First-principles data

When Mo3Y2O12 (space group No. 32) is calculated with r2SCANh, the theoretical VBM–CBM gap is 4.88 eV. When Mo3Y2O12 (phase not stated) is measured, the optical gap is 4.1 eV (undoped, sol-gel sample, absorbs water, optical absorption).
We ran DD-r2SCANH with spin-orbit coupling on Al2Ge2O7 (space group No. 15) and found that its theoretical VBM–CBM gap is 7.73 eV.